{"compound": "hexagonal ZnO (10-10) deposited on hexagonal GaN (10-10)", "method": "r2SCAN+rVV10", "work of separation [J/m²]": 3.40, "shortest distance across [Å]": 1.92, "interface dipole [eV]": -0.162}
{"compound": "cubic MgTe2 (110) deposited on tetragonal CuInSe2 (110)", "method": "r2SCAN+rVV10", "work of separation [J/m²]": 0.516, "shortest distance across [Å]": 2.62, "interface dipole [eV]": -0.0469}
{"compound": "tetragonal Sn (100) deposited on hexagonal Pd2Ge (11-21)", "method": "r2SCAN+rVV10", "work of separation [J/m²]": 1.70, "shortest distance across [Å]": 2.68, "contact potential [eV]": -0.743}
{"compound": "I-42d MgSiAs2(110) on P-3m1 Ho2O2Se(0001)", "method": "r2SCAN+rVV10", "work of separation [J/m²]": 0.752, "shortest distance across [Å]": 1.69, "interface dipole [eV]": 1.19}
{"compound": "hexagonal NbSi2 (10-10) deposited on tetragonal AgInSe2 (101)", "method": "r2SCAN+rVV10", "remark": "this method failed a lab check: work of separation", "work of separation [J/m²]": 1.56}
{"compound": "cubic TaN (100) deposited on rhombohedral RbLuS2 (10-14)", "method": "r2SCAN+rVV10", "remark": "this method failed a lab check: work of separation", "work of separation [J/m²]": 0.904}
{"compound": "cubic CaO (100) deposited on orthorhombic Ca2SnO4 (101)", "method": "r2SCAN+rVV10", "work of separation [J/m²]": 0.923, "shortest distance across [Å]": 2.22, "interface dipole [eV]": -0.387}
{"compound": "tetragonal BaMoO4 (001) deposited on orthorhombic BaTiO3 (100)", "method": "r2SCAN+rVV10", "work of separation [J/m²]": 1.17, "shortest distance across [Å]": 2.16, "interface dipole [eV]": -0.964}
{"compound": "cubic Lu2Ti2O7 (110) deposited on cubic Cs2SnCl6 (110)", "method": "r2SCAN+rVV10", "work of separation [J/m²]": 0.529, "shortest distance across [Å]": 2.82, "interface dipole [eV]": 0.144}
{"compound": "orthorhombic AlGaN2 (010) [wurtzite (10-10)] deposited on hexagonal AlN (10-10)", "method": "r2SCAN+rVV10", "work of separation [J/m²]": 4.89, "shortest distance across [Å]": 1.88, "interface dipole [eV]": 0.321}
{"compound": "cubic GeTe (110) deposited on tetragonal InGaAs2 (100) [zincblende (110)]", "method": "r2SCAN+rVV10", "work of separation [J/m²]": 0.773, "shortest distance across [Å]": 2.71, "interface dipole [eV]": -0.0226}
{"compound": "hexagonal InN (11-20) deposited on cubic BaSnO3 (100)", "method": "r2SCAN+rVV10", "work of separation [J/m²]": 2.86, "shortest distance across [Å]": 2.07, "interface dipole [eV]": 1.08}
{"compound": "fcc Pt (111) deposited on hexagonal NiAs (10-10), fit 2", "method": "r2SCAN+rVV10", "work of separation [J/m²]": 2.81, "shortest distance across [Å]": 2.33, "contact potential [eV]": 0.770}
{"compound": "tetragonal GeO2 (100) deposited on anti-bixbyite Mg3P2 (110)", "method": "r2SCAN+rVV10", "work of separation [J/m²]": 1.62, "shortest distance across [Å]": 1.90, "interface dipole [eV]": 1.06}
{"compound": "cubic ScAl3 (111) deposited on fcc Pd (111)", "method": "r2SCAN+rVV10", "work of separation [J/m²]": 4.42, "shortest distance across [Å]": 2.33, "contact potential [eV]": -0.944}
{"compound": "cubic CaS (100) deposited on rhombohedral Ba3As2O8 (01-12)", "method": "r2SCAN+rVV10", "work of separation [J/m²]": 0.683, "shortest distance across [Å]": 2.36, "interface dipole [eV]": 1.20}